rock-salt TiN (Fm-3m), +1% biaxial strain in the (001) plane
functional: MEAM (force field)
ΔE vs. the undeformed cell: 4.035 meV/atom
average in-plane stress (tensile positive): 6.631 GPa

tetragonal MoGeSi (I4mm, #107), (110) plane strained biaxially by -1.2%
functional: GGA-PBEsol
ΔE vs. the undeformed cell: 6.705 meV/atom
average in-plane stress (tensile positive): -6.439 GPa

monoclinic Hf₂WTiO₈ (C2/m, #12), biaxially strained by +1.6% in the (010) plane, cell otherwise fixed
functional: PET-MAD-S 1.6 (machine-learned potential)
ΔE vs. the undeformed cell: 8.739 meV/atom
average in-plane stress (tensile positive): 7.115 GPa

SnO, atomically thin sheet, ΔL/L_0 = +2.4% along the in-plane direction orthogonal to a shortest lattice vector, other dimensions clamped
functional: RPBE
ΔE vs. the undeformed cell: 1.803 meV/atom
2D uniaxial stress σ (positive in tension): 0.754 N/m

monoclinic GeSi₃ (P2/m, #10), (001) plane strained biaxially by +2.4%
functional: GGA-PBEsol
ΔE vs. the undeformed cell: 13.92 meV/atom
average in-plane stress (tensile positive): 4.388 GPa

orthorhombic MgZn₂O₃ (Cmc2₁, #36), (001) plane strained biaxially by +1.5%
functional: GGA-PBE
ΔE vs. the undeformed cell: 3.406 meV/atom
average in-plane stress (tensile positive): 2.939 GPa

Ni2Cu3 (C2/m), -2% uniaxial strain along [100]
functional: EAM (force field)
ΔE vs. the undeformed cell: 3.505 meV/atom
applied uniaxial stress (σ > 0 for tension): -4.936 GPa

orthorhombic HfTi₃O₈ (C222, #21), uniaxial [010] strain of -1.2%
functional: GFN1-xTB (tight binding)
ΔE vs. the undeformed cell: 0.327 meV/atom
applied uniaxial stress (σ > 0 for tension): -0.792 GPa

rhombohedral GaAl₃PAs₃ (R3m, #160), biaxially strained by +2% in the (0001) plane, cell otherwise fixed
functional: PET-MAD-S 1.6 (machine-learned potential)
ΔE vs. the undeformed cell: 9.408 meV/atom
average in-plane stress (tensile positive): 3.233 GPa

rhombohedral Si₅Ge₃Sn₂ (R3m, #160), uniaxial [0001] strain of +2.4%
functional: GFN1-xTB (tight binding)
ΔE vs. the undeformed cell: 4.587 meV/atom
applied uniaxial stress (σ > 0 for tension): 2.338 GPa

rhombohedral GaAlO₃ (R-3, #148), (0001) plane strained biaxially by -0.75%
functional: MACE-MPA-0 (machine-learned potential)
ΔE vs. the undeformed cell: 1.623 meV/atom
average in-plane stress (tensile positive): -3.740 GPa

double perovskite Ba₂CoWO₆, (001) plane strained biaxially by +1.5%
functional: PET-OMat-S (machine-learned potential)
ΔE vs. the undeformed cell: 2.262 meV/atom
average in-plane stress (tensile positive): 1.862 GPa